Formula, Symmetry, System, Method, Result
TiCoGe, "Pnma, #62", -, r²SCAN+rVV10, volume per atom 13.5 Å^3/atom
RhPdO2, "R-3m, #166", "neutral V_{Rh}, 28-atom supercell", r²SCAN, mean radial shift ⟨Δr⟩ of the defect's first neighbours (negative if inward) 0.119 Å; maximum displacement of a host atom from its unrelaxed position 0.126 Å